Simulation summary

With rev-vdW-DF2//r2SCAN+rVV10, we obtain for the reaction Zr* + 4 F* + 3 C2H6(g) → Zr vacancy + ZrF(C2H5)3(g) + 3 HF(g) at a top Zr atom (originally bonded to 6 F; already out on the surface, 6.4 Å from its lattice site) on fluorinated m-ZrO2(-111) with 18.0 F/nm² (rebuilt surface geometry, in-plane cell area 1.33 nm²) (remark: r2SCAN+rVV10 missed its lab check on which materials etch; the last uptake includes an O atom's return to its site; the surface has many rebuilt forms, and lower ones may exist; the surface is metastable, as it has a lower form) an overall reaction energy per atom removed of 9.47 eV.
Calculations on the reaction Zr* + 4 F* + 4 HI(g) → Zr vacancy + ZrI4(g) + 4 HF(g) at a top Zr atom (originally bonded to 6 F) on amorphous ZrF4 (1.39 nm² cell) with RPBE//r2SCAN+rVV10 (remark: r2SCAN+rVV10 missed its lab check on which materials etch; one site of one small amorphous model) yield an overall reaction energy per atom removed of 2.73 eV.